Relaxed structures from a DFT study of Pb at the coincidence interface of Mo(001) with TiN(001)

They can include metastable forms and reference structures, such as a clean host or a free molecule. Learned potentials proposed many of the starting structures, and made any amorphous part.

A periodic cell (Mo73N36PbTi36), relaxed in r2SCAN with the first 26 atoms held:
146
Lattice="6.3013 6.3013 0 -6.3013 6.3013 0 -0.3913 -0.3913 23.6406" pbc="T T T"
Ti 0.128 2.231 19.224
N -2.032 6.373 19.151
Ti 2.118 4.221 19.257
N -4.114 4.291 19.339
Ti 0.077 6.375 19.267
Ti -2.03 8.482 19.267
Ti 2.101 8.51 19.252
Ti 0.106 10.506 19.252
Ti -2.035 4.213 19.351
N 0.045 4.298 19.352
N 4.235 4.281 19.358
N 2.178 6.338 19.358
Ti -4.191 6.37 19.351
Ti 4.269 6.372 19.354
N 0.043 8.448 19.354
N -4.107 8.45 19.352
N 0.029 0.049 19.465
N -2.054 2.132 19.465
Mo -3.588 4.816 21.495
Mo -0.289 4.812 21.5
Mo 2.977 5.08 21.509
Mo -3.592 8.115 21.5
Mo -0.277 8.128 21.508
Mo -0.518 1.585 21.584
Mo 3.044 7.966 21.555
Mo -0.438 11.449 21.555
Mo 0.059 2.18 0.969
Mo -3.096 5.325 0.956
Mo 0.047 5.33 0.952
Mo 3.185 5.305 0.957
Mo -3.09 8.468 0.953
Mo 0.039 8.46 0.956
Mo 3.182 8.476 0.975
Mo 0.056 11.602 0.973
Mo 1.62 3.75 2.489
Mo -1.532 3.754 2.497
Mo -4.674 6.895 2.486
Mo -1.528 6.899 2.474
Mo 1.613 6.895 2.497
Mo 4.767 6.895 2.544
Mo -1.533 10.04 2.494
Mo 1.616 10.044 2.501
Mo 0.041 2.177 4.074
Mo -3.108 5.324 4.091
Mo 0.041 5.334 4.095
Mo 3.187 5.325 4.093
Mo -3.103 8.477 4.093
Mo 0.041 8.471 4.108
Mo 3.182 8.475 4.104
Mo 0.04 11.616 4.1
Mo -1.55 3.763 5.622
Mo 1.625 3.768 5.624
Mo -4.684 6.896 5.594
Mo -1.541 6.904 5.633
Mo 4.746 6.891 5.641
Mo -1.534 10.052 5.647
Mo 1.611 10.055 5.64
Mo 1.616 6.9 5.661
Mo 0.006 2.212 7.121
Mo -3.102 5.32 7.213
Mo 3.183 5.331 7.231
Mo 0.04 5.369 7.241
Mo -3.082 8.482 7.227
Mo 0.038 8.476 7.235
Mo 3.149 8.477 7.242
Mo 0.035 11.602 7.226
Mo -4.864 7.08 8.523
Mo -1.429 3.648 8.714
Mo 1.488 3.635 8.725
Mo 4.886 7.031 8.73
Mo -1.581 6.829 8.762
Mo 1.69 10.1 8.761
Mo -1.639 10.159 8.782
Mo 1.739 6.779 8.856
Mo 0.106 8.412 10.036
Mo -0.031 2.24 10.505
Mo 0.034 5.748 10.688
Pb -3.933 6.156 10.742
Mo 2.768 8.494 10.691
Mo -2.449 8.626 10.75
Mo -0.097 10.973 10.751
Mo -2.047 4.259 11.043
Mo 2.297 4.398 10.993
Mo 4.123 6.224 10.999
Ti 0.072 8.457 12.652
N 0.08 2.133 12.876
N 0.055 6.336 12.859
N -2.037 8.457 12.896
N 2.186 8.465 12.875
N 0.062 10.559 12.909
Ti 0.086 0.094 13.013
Ti -1.965 2.14 12.994
Ti 2.121 2.132 13.022
Ti 0.079 4.182 12.995
Ti -4.18 4.259 13.022
N 2.162 4.265 13.037
Ti -2.036 6.398 13.011
Ti 2.109 6.414 13.015
N 4.256 6.359 13.042
Ti -1.996 10.517 13.013
N -2.03 4.249 13.064
N -4.162 6.377 13.172
Ti 0.064 6.374 15.048
Ti -2.014 8.459 15.046
N 0.067 8.456 15.03
N -2.044 2.156 15.102
Ti 0.064 2.155 15.116
N -4.137 4.252 15.091
Ti -2.039 4.253 15.066
N 0.061 4.263 15.089
Ti 2.161 4.259 15.078
N -6.246 6.347 15.11
Ti -4.139 6.351 15.142
N -2.033 6.356 15.063
N 2.163 6.361 15.079
Ti 4.261 6.362 15.081
N -4.128 8.462 15.095
Ti 2.147 8.462 15.074
Ti 0.062 10.535 15.069
N -2.037 10.559 15.087
N 0.058 2.159 17.198
N -2.041 4.245 17.217
Ti -4.122 4.269 17.209
Ti 0.042 4.279 17.206
N 2.161 4.261 17.19
Ti 4.261 4.292 17.224
N -4.153 6.358 17.246
Ti -2.039 6.351 17.202
N 0.069 6.364 17.186
Ti 2.186 6.361 17.205
N 4.263 6.365 17.232
Ti -4.121 8.446 17.205
Ti 0.051 8.447 17.208
N -2.035 8.469 17.185
N 2.16 8.458 17.187
N 0.06 10.558 17.187
Ti 0.034 0.054 17.259
Ti -2.044 2.138 17.257
Mo -1.918 6.497 22.927
Mo 1.237 3.348 22.975
Mo -1.914 3.373 23.013
Mo -5.042 6.5 23.011
Mo 1.218 6.502 22.974
Mo -1.911 9.631 22.974
Mo 1.226 9.641 22.981
Mo 4.378 6.491 23.162

A slab (Mo73N36PbTi36), relaxed in r2SCAN with the first 26 atoms held:
146
Lattice="6.3013 6.3013 0 -6.3013 6.3013 0 0 0 35.49" pbc="T T F"
Ti 0.128 2.231 12.841
N -2.032 6.373 12.768
Ti 2.118 4.221 12.874
Ti 0.077 6.375 12.884
Ti -2.03 8.482 12.884
Ti 2.101 8.51 12.869
Ti 0.106 10.506 12.869
Ti -2.035 4.213 12.968
N -4.114 4.291 12.956
N 0.045 4.298 12.969
N 4.235 4.281 12.975
N 2.178 6.338 12.975
Ti -4.191 6.37 12.968
Ti 4.269 6.372 12.971
N 0.043 8.448 12.971
N -4.107 8.45 12.969
N 0.029 0.049 13.082
N -2.054 2.132 13.082
Mo -3.588 4.816 15.112
Mo -0.289 4.812 15.117
Mo 2.977 5.08 15.126
Mo -3.592 8.115 15.117
Mo -0.277 8.128 15.126
Mo -0.518 1.585 15.201
Mo 3.044 7.966 15.172
Mo -0.438 11.449 15.172
N 0.052 2.156 6.526
N -2.043 4.259 6.495
N 2.16 4.264 6.509
N -4.146 6.362 6.495
N 0.057 6.361 6.499
N 4.257 6.362 6.512
N -2.044 8.463 6.498
N 2.162 8.458 6.517
N 0.053 10.567 6.517
Ti 0.056 0.06 6.684
Ti -2.044 2.16 6.684
Ti 2.158 2.159 6.675
Ti -4.143 4.262 6.677
Ti 0.054 4.263 6.675
Ti 4.257 4.261 6.679
Ti -2.045 6.361 6.652
Ti 2.158 6.36 6.679
Ti 0.056 8.46 6.673
N -2.045 6.361 8.646
N 0.056 0.06 8.691
N -2.043 2.16 8.691
Ti 0.06 2.164 8.717
N 2.158 2.157 8.674
N -4.142 4.264 8.68
Ti -2.045 4.257 8.668
N 0.053 4.262 8.674
Ti 2.15 4.254 8.69
N 4.259 4.261 8.679
Ti -4.149 6.361 8.668
Ti 0.061 6.362 8.677
N 2.157 6.363 8.679
Ti 4.259 6.363 8.692
Ti -2.043 8.465 8.676
N 0.055 8.46 8.669
Ti 2.152 8.468 8.702
Ti 0.062 10.557 8.701
Ti 0.039 0.058 10.832
Ti -2.046 2.143 10.833
N 0.057 2.161 10.809
N -2.043 4.249 10.832
Ti -4.12 4.285 10.791
Ti 0.037 4.279 10.782
N 2.155 4.259 10.808
Ti 4.254 4.294 10.809
Ti -2.058 6.348 10.799
N -4.156 6.362 10.831
N 0.064 6.363 10.81
Ti 2.19 6.358 10.807
Ti -4.126 8.443 10.782
N -2.042 8.47 10.81
Ti 0.046 8.452 10.77
N 2.158 8.463 10.813
N 0.058 10.563 10.813
N 4.263 6.367 10.853
Mo 1.24 3.345 16.614
Mo -1.916 6.489 16.565
Mo 1.222 6.497 16.613
Mo -1.908 9.627 16.614
Mo 1.23 9.636 16.626
Mo -1.911 3.364 16.655
Mo -5.042 6.495 16.656
Mo 4.381 6.485 16.807
Mo -3.484 4.922 18.234
Mo -0.341 4.928 18.23
Mo 2.798 4.905 18.235
Mo -3.479 8.066 18.23
Mo -0.348 8.059 18.228
Mo 2.792 8.076 18.248
Mo -0.33 11.2 18.249
Mo -0.328 1.777 18.257
Mo -1.917 3.348 19.807
Mo 1.235 3.339 19.794
Mo -5.059 6.489 19.811
Mo -1.916 6.49 19.768
Mo 1.226 6.487 19.795
Mo -1.921 9.632 19.793
Mo 1.232 9.639 19.81
Mo 4.385 6.488 19.853
Mo -0.341 1.765 21.389
Mo -3.493 4.915 21.379
Mo -0.344 4.916 21.381
Mo 2.807 4.912 21.385
Mo -3.493 8.064 21.379
Mo -0.346 8.063 21.375
Mo 2.808 8.066 21.383
Mo -0.341 11.214 21.386
Mo 1.231 3.335 22.941
Mo -1.921 6.486 22.944
Mo -1.923 3.334 22.962
Mo -5.072 6.479 22.98
Mo 1.232 6.492 22.972
Mo 4.382 6.486 22.973
Mo -1.917 9.638 22.958
Mo 1.231 9.635 22.983
Mo -0.354 1.76 24.53
Mo -3.5 4.899 24.523
Mo -0.353 4.928 24.528
Mo 2.812 4.926 24.527
Mo -3.484 8.06 24.53
Mo -0.337 8.069 24.519
Mo 2.796 8.069 24.516
Mo -0.339 11.2 24.523
Mo -1.934 3.324 26.119
Mo 1.229 3.348 26.065
Mo -1.915 6.478 26.114
Mo 4.373 6.477 26.13
Mo -1.909 9.624 26.116
Mo -5.071 6.463 26.166
Mo 1.23 6.511 26.167
Mo 1.232 9.64 26.192
Mo -0.516 7.995 27.538
Mo 2.942 8.018 27.526
Mo -0.334 1.858 27.61
Mo 2.739 4.846 27.59
Mo -0.287 4.859 27.592
Mo -3.426 4.992 27.562
Mo -3.497 8.158 27.612
Mo -0.39 11.273 27.556
Mo 1.228 3.293 28.99
Pb -5.07 6.507 29.462

A slab (Mo73N36PbTi36), relaxed in r2SCAN with the first 26 atoms held:
146
Lattice="6.3013 6.3013 0 -6.3013 6.3013 0 0 0 35.49" pbc="T T F"
Ti 0.128 2.231 12.841
N -2.032 6.373 12.768
Ti 2.118 4.221 12.874
Ti 0.077 6.375 12.884
Ti -2.03 8.482 12.884
Ti 2.101 8.51 12.869
Ti 0.106 10.506 12.869
Ti -2.035 4.213 12.968
N -4.114 4.291 12.956
N 0.045 4.298 12.969
N 4.235 4.281 12.975
N 2.178 6.338 12.975
Ti -4.191 6.37 12.968
Ti 4.269 6.372 12.971
N 0.043 8.448 12.971
N -4.107 8.45 12.969
N 0.029 0.049 13.082
N -2.054 2.132 13.082
Mo -3.588 4.816 15.112
Mo -0.289 4.812 15.117
Mo 2.977 5.08 15.126
Mo -3.592 8.115 15.117
Mo -0.277 8.128 15.126
Mo -0.518 1.585 15.201
Mo 3.044 7.966 15.172
Mo -0.438 11.449 15.172
N 0.052 2.156 6.526
N -2.043 4.259 6.495
N 2.16 4.264 6.509
N -4.146 6.362 6.495
N 0.057 6.361 6.498
N 4.257 6.362 6.512
N -2.044 8.463 6.498
N 2.162 8.458 6.517
N 0.053 10.567 6.517
Ti 0.056 0.06 6.684
Ti -2.045 2.161 6.684
Ti 2.157 2.159 6.675
Ti -4.143 4.262 6.677
Ti 0.054 4.263 6.675
Ti 4.256 4.261 6.678
Ti -2.045 6.361 6.652
Ti 2.158 6.36 6.679
Ti 0.056 8.46 6.673
N -2.045 6.361 8.646
N 0.056 0.06 8.691
N -2.043 2.16 8.69
Ti 0.06 2.164 8.718
N 2.158 2.157 8.674
N -4.142 4.264 8.68
Ti -2.045 4.257 8.668
N 0.053 4.263 8.674
Ti 2.15 4.254 8.69
N 4.259 4.261 8.678
Ti -4.149 6.361 8.668
Ti 0.061 6.362 8.676
N 2.157 6.363 8.679
Ti 4.259 6.363 8.691
Ti -2.043 8.465 8.676
N 0.055 8.46 8.669
Ti 2.151 8.468 8.702
Ti 0.062 10.557 8.701
Ti 0.039 0.058 10.831
Ti -2.046 2.143 10.833
N 0.057 2.162 10.809
N -2.043 4.249 10.831
Ti -4.121 4.285 10.79
Ti 0.038 4.279 10.782
N 2.156 4.259 10.807
Ti 4.254 4.294 10.809
Ti -2.057 6.348 10.799
N -4.156 6.362 10.831
N 0.064 6.363 10.81
Ti 2.19 6.358 10.807
Ti -4.126 8.443 10.781
N -2.042 8.47 10.81
Ti 0.047 8.452 10.769
N 2.158 8.463 10.813
N 0.058 10.563 10.813
N 4.263 6.367 10.853
Mo 1.241 3.347 16.612
Mo -1.914 6.491 16.561
Mo 1.223 6.499 16.61
Mo -1.906 9.627 16.606
Mo 1.231 9.637 16.619
Mo -1.91 3.366 16.651
Mo -5.041 6.496 16.651
Mo 4.383 6.488 16.805
Mo -3.482 4.926 18.235
Mo -0.338 4.929 18.227
Mo 2.8 4.906 18.233
Mo -3.477 8.068 18.228
Mo -0.344 8.061 18.234
Mo 2.796 8.078 18.244
Mo -0.328 11.202 18.247
Mo -0.326 1.778 18.257
Mo 1.238 3.342 19.79
Mo -1.913 3.352 19.8
Mo -5.057 6.493 19.797
Mo -1.913 6.495 19.762
Mo 1.23 6.491 19.79
Mo -1.916 9.636 19.781
Mo 1.236 9.644 19.798
Mo 4.388 6.492 19.851
Mo -0.341 1.77 21.39
Mo -3.488 4.918 21.387
Mo -0.341 4.922 21.377
Mo 2.809 4.915 21.389
Mo -3.486 8.068 21.379
Mo -0.339 8.068 21.401
Mo 2.812 8.069 21.379
Mo -0.339 11.215 21.387
Mo 1.235 3.345 22.947
Mo -5.067 6.489 22.947
Mo -1.913 6.496 22.935
Mo -1.913 9.64 22.941
Mo -1.92 3.343 22.956
Mo 1.232 6.5 22.968
Mo 4.382 6.491 22.972
Mo 1.231 9.637 22.969
Mo -0.365 1.768 24.527
Mo -3.487 4.906 24.517
Mo -0.347 4.93 24.517
Mo 2.811 4.929 24.516
Mo -3.469 8.068 24.516
Mo 2.804 8.068 24.496
Mo -0.348 11.207 24.517
Mo -0.329 8.067 24.58
Mo 1.23 3.341 26.072
Mo -5.072 6.492 26.071
Mo -1.934 6.468 26.089
Mo 1.263 6.472 26.13
Mo -1.934 9.668 26.089
Mo 1.265 9.662 26.129
Mo -1.93 3.331 26.156
Mo 4.372 6.505 26.158
Mo 2.868 8.07 27.513
Mo -0.26 1.772 27.64
Mo -0.298 4.845 27.595
Mo 2.754 4.807 27.596
Mo -3.541 5.022 27.6
Mo -0.294 11.296 27.596
Mo -3.561 8.065 27.661
Pb -0.389 8.068 28.149
Mo 1.239 3.362 28.979
Mo -5.058 6.475 28.976

A slab (Mo74N36PbTi36), relaxed in r2SCAN with the first 26 atoms held:
147
Lattice="6.3013 6.3013 0 -6.3013 6.3013 0 0 0 35.49" pbc="T T F"
Ti 0.128 2.231 12.841
N -2.032 6.373 12.768
Ti 2.118 4.221 12.874
Ti 0.077 6.375 12.884
Ti -2.03 8.482 12.884
Ti 2.101 8.51 12.869
Ti 0.106 10.506 12.869
Ti -2.035 4.213 12.968
N -4.114 4.291 12.956
N 0.045 4.298 12.969
N 4.235 4.281 12.975
N 2.178 6.338 12.975
Ti -4.191 6.37 12.968
Ti 4.269 6.372 12.971
N 0.043 8.448 12.971
N -4.107 8.45 12.969
N 0.029 0.049 13.082
N -2.054 2.132 13.082
Mo -3.588 4.816 15.112
Mo -0.289 4.812 15.117
Mo 2.977 5.08 15.126
Mo -3.592 8.115 15.117
Mo -0.277 8.128 15.126
Mo -0.518 1.585 15.201
Mo 3.044 7.966 15.172
Mo -0.438 11.449 15.172
N 0.051 2.156 6.526
N -2.043 4.259 6.495
N 2.16 4.264 6.509
N -4.146 6.362 6.495
N 0.057 6.362 6.499
N 4.257 6.362 6.512
N -2.044 8.463 6.498
N 2.162 8.458 6.517
N 0.053 10.567 6.517
Ti 0.056 0.06 6.684
Ti -2.044 2.161 6.684
Ti 2.157 2.159 6.675
Ti -4.143 4.262 6.677
Ti 0.054 4.263 6.675
Ti 4.257 4.261 6.678
Ti -2.045 6.362 6.652
Ti 2.158 6.36 6.679
Ti 0.056 8.46 6.673
N -2.045 6.361 8.646
N 0.056 0.06 8.691
N -2.043 2.16 8.691
Ti 0.06 2.164 8.717
N 2.158 2.157 8.674
N -4.142 4.264 8.68
Ti -2.045 4.257 8.668
N 0.053 4.263 8.674
Ti 2.15 4.254 8.69
N 4.259 4.261 8.678
Ti -4.149 6.361 8.668
Ti 0.061 6.362 8.676
N 2.157 6.363 8.679
Ti 4.259 6.363 8.692
Ti -2.043 8.465 8.676
N 0.055 8.46 8.669
Ti 2.151 8.468 8.702
Ti 0.062 10.557 8.701
Ti 0.04 0.058 10.831
Ti -2.046 2.143 10.833
N 0.057 2.162 10.809
N -2.043 4.249 10.831
Ti -4.121 4.285 10.79
Ti 0.038 4.279 10.782
N 2.155 4.259 10.807
Ti 4.254 4.294 10.809
Ti -2.058 6.348 10.799
N -4.156 6.362 10.831
N 0.064 6.363 10.81
Ti 2.19 6.358 10.807
Ti -4.126 8.443 10.781
N -2.042 8.47 10.81
Ti 0.047 8.452 10.77
N 2.158 8.463 10.813
N 0.058 10.563 10.813
N 4.263 6.367 10.853
Mo 1.242 3.349 16.612
Mo -1.913 6.494 16.564
Mo 1.224 6.501 16.614
Mo -1.907 9.63 16.61
Mo 1.232 9.639 16.624
Mo -1.909 3.368 16.651
Mo -5.04 6.498 16.651
Mo 4.383 6.489 16.806
Mo -3.481 4.926 18.233
Mo -0.338 4.932 18.23
Mo 2.801 4.908 18.233
Mo -3.475 8.07 18.231
Mo -0.344 8.063 18.228
Mo 2.795 8.08 18.248
Mo -0.327 11.203 18.25
Mo -0.325 1.781 18.257
Mo 1.239 3.349 19.791
Mo -1.912 3.356 19.8
Mo -5.055 6.497 19.797
Mo -1.912 6.499 19.767
Mo 1.23 6.496 19.797
Mo -1.915 9.64 19.785
Mo 1.237 9.647 19.806
Mo 4.389 6.497 19.852
Mo -0.339 1.772 21.392
Mo -3.486 4.92 21.38
Mo -0.337 4.922 21.38
Mo 2.811 4.918 21.385
Mo -3.485 8.071 21.384
Mo -0.341 8.069 21.376
Mo 2.812 8.071 21.385
Mo -0.339 11.219 21.388
Mo 1.237 3.354 22.942
Mo -5.066 6.498 22.944
Mo -1.913 6.498 22.947
Mo -1.914 9.65 22.946
Mo -1.913 3.347 22.951
Mo 1.238 6.506 22.984
Mo 4.386 6.499 22.972
Mo 1.237 9.647 22.977
Mo -0.357 1.773 24.531
Mo -3.484 4.908 24.524
Mo -0.347 4.93 24.532
Mo 2.817 4.926 24.531
Mo -3.468 8.071 24.531
Mo -0.336 8.073 24.52
Mo 2.805 8.074 24.52
Mo -0.342 11.208 24.524
Mo -1.928 3.351 26.115
Mo 1.238 3.355 26.071
Mo -5.064 6.485 26.066
Mo -1.917 6.512 26.131
Mo 4.387 6.512 26.136
Mo -1.9 9.65 26.112
Mo 1.235 6.514 26.172
Mo 1.236 9.638 26.174
Mo -0.346 4.819 27.606
Mo 2.813 4.81 27.605
Mo -3.531 4.998 27.582
Mo -0.454 8.056 27.564
Mo 2.91 8.057 27.56
Mo -0.296 11.302 27.585
Mo -0.273 1.765 27.651
Mo -3.551 8.061 27.651
Mo 1.234 3.398 29.003
Mo -5.067 6.516 28.974
Pb 1.238 6.493 29.414

A slab (Mo74N36PbTi36), relaxed in r2SCAN with the first 26 atoms held:
147
Lattice="6.3013 6.3013 0 -6.3013 6.3013 0 0 0 35.49" pbc="T T F"
Ti 0.128 2.231 12.841
N -2.032 6.373 12.768
Ti 2.118 4.221 12.874
Ti 0.077 6.375 12.884
Ti -2.03 8.482 12.884
Ti 2.101 8.51 12.869
Ti 0.106 10.506 12.869
Ti -2.035 4.213 12.968
N -4.114 4.291 12.956
N 0.045 4.298 12.969
N 4.235 4.281 12.975
N 2.178 6.338 12.975
Ti -4.191 6.37 12.968
Ti 4.269 6.372 12.971
N 0.043 8.448 12.971
N -4.107 8.45 12.969
N 0.029 0.049 13.082
N -2.054 2.132 13.082
Mo -3.588 4.816 15.112
Mo -0.289 4.812 15.117
Mo 2.977 5.08 15.126
Mo -3.592 8.115 15.117
Mo -0.277 8.128 15.126
Mo -0.518 1.585 15.201
Mo 3.044 7.966 15.172
Mo -0.438 11.449 15.172
Pb 0.055 2.159 4.32
N -2.059 4.272 6.534
N 2.173 4.276 6.548
N -4.133 6.346 6.534
N 4.242 6.346 6.546
N 0.056 6.36 6.5
N -2.045 8.461 6.5
N 2.159 8.456 6.521
N 0.051 10.564 6.521
Ti -2.089 2.154 6.611
N 0.051 2.155 6.63
Ti 0.05 4.302 6.609
Ti -6.252 6.315 6.611
Ti -4.104 8.455 6.609
Ti -4.14 4.265 6.678
Ti 4.248 4.261 6.68
Ti -2.048 6.358 6.656
Ti 2.158 6.353 6.68
Ti 0.052 8.457 6.681
N -2.047 6.359 8.649
N 0.055 0.058 8.668
N -2.045 2.159 8.667
Ti 0.054 2.159 8.678
N 2.155 2.157 8.654
Ti -2.039 4.249 8.675
Ti 2.141 4.244 8.697
N -4.142 4.263 8.68
N 0.053 4.259 8.654
N 4.256 4.261 8.68
Ti -4.156 6.367 8.675
Ti 0.059 6.362 8.684
N 2.157 6.36 8.68
Ti 4.265 6.369 8.697
Ti -2.042 8.464 8.684
N 0.057 8.462 8.673
Ti 2.154 8.467 8.711
Ti 0.061 10.559 8.71
N 0.057 2.161 10.792
N -2.043 4.247 10.834
Ti -4.119 4.286 10.791
Ti 0.036 4.276 10.799
N 2.155 4.258 10.81
Ti 4.253 4.297 10.81
Ti -2.058 6.348 10.799
N -4.158 6.362 10.834
N 0.065 6.36 10.812
Ti 2.193 6.357 10.809
Ti -4.129 8.442 10.799
Ti 0.043 8.449 10.755
N -2.046 8.471 10.812
N 2.161 8.463 10.814
N 0.058 10.565 10.814
Ti 0.037 0.065 10.853
Ti -2.039 2.141 10.854
N 4.264 6.368 10.855
Mo 1.241 3.347 16.616
Mo -1.914 6.49 16.563
Mo 1.223 6.498 16.614
Mo -1.908 9.628 16.611
Mo 1.231 9.637 16.625
Mo -1.911 3.365 16.652
Mo -5.041 6.495 16.652
Mo 4.382 6.486 16.805
Mo -3.482 4.924 18.234
Mo -0.34 4.931 18.23
Mo 2.8 4.906 18.232
Mo -3.476 8.067 18.232
Mo -0.345 8.061 18.228
Mo 2.793 8.078 18.247
Mo -0.326 1.779 18.258
Mo -0.329 11.2 18.25
Mo 1.237 3.343 19.793
Mo -1.914 3.351 19.804
Mo -5.057 6.492 19.8
Mo -1.915 6.494 19.769
Mo 1.229 6.491 19.797
Mo -1.917 9.636 19.788
Mo 1.235 9.643 19.807
Mo 4.388 6.492 19.853
Mo -0.339 1.768 21.393
Mo -3.489 4.917 21.382
Mo -0.34 4.919 21.38
Mo 2.809 4.915 21.384
Mo -3.489 8.068 21.384
Mo -0.344 8.067 21.375
Mo 2.811 8.069 21.384
Mo -0.338 11.217 21.39
Mo 1.235 3.344 22.943
Mo -5.067 6.491 22.945
Mo -1.915 6.492 22.95
Mo -1.917 3.341 22.96
Mo 1.236 6.496 22.977
Mo 4.385 6.492 22.976
Mo -1.915 9.644 22.954
Mo 1.235 9.64 22.979
Mo -0.362 1.768 24.528
Mo -3.488 4.902 24.528
Mo -0.345 4.935 24.527
Mo 2.81 4.93 24.525
Mo -3.468 8.066 24.528
Mo -0.332 8.066 24.511
Mo 2.798 8.068 24.512
Mo -0.343 11.202 24.528
Mo -1.938 3.333 26.143
Mo 1.235 3.353 26.066
Mo -5.067 6.481 26.066
Mo -1.897 6.501 26.139
Mo 4.362 6.502 26.144
Mo -1.894 9.632 26.137
Mo 1.233 6.51 26.177
Mo 1.234 9.625 26.178
Mo -0.471 8.067 27.526
Mo 2.926 8.068 27.524
Mo -0.251 1.77 27.649
Mo -0.275 4.827 27.593
Mo 2.739 4.815 27.595
Mo -3.559 5.011 27.595
Mo -3.577 8.066 27.648
Mo -0.273 11.315 27.596
Mo 1.232 3.358 28.992
Mo -5.067 6.478 28.99
